Simulation summary

Q: What does HSE06 on r²SCAN geometries give for an O atom (bonded to 4 In at 2.18 to 2.31 Å) in amorphous In-Ga-Zn oxide (In:Ga:Zn = 10:1:1) (defect-free, quenched sample 5) (remark: such values missed their lab check; a learned potential made the glass)?
A: The electric quadrupole coupling constant C_Q of the O-17 nucleus is 3.24 MHz.

Q: What does LAK on r²SCAN geometries give for an O atom (bonded to 4 Zn; 3.93 Å from the defect) at interstitial H (charge +1; as a hydroxyl; nearest metals Zn at 2.4 Å, Ga at 2.5 Å, Zn at 2.6 Å, Ga at 2.6 Å and Zn at 2.8 Å) in amorphous Ga-Zn mixed oxide with a molar Ga-to-Zn ratio of 1:5 (remark: such values missed their lab check; a learned potential made the glass)?
A: The electric quadrupole coupling constant C_Q of the O-17 nucleus is 1.76 MHz.